Calculated properties

compound	symmetry	system	method	remark	surface energy γ [J m⁻²]
(11-20)-oriented rhombohedral O2SnV surface	R-3m	film thickness 6.1 Å	r2SCAN	doubtful	0.80